DFT results

ScInGa2O6 (space group R3) was studied in HSE06 (remark: doubtful: it includes the strain energy of another functional's geometry), where its ScGaO3–InGaO3 mixing energy (R3c endmembers as reference) equals 3.185 meV atom⁻¹.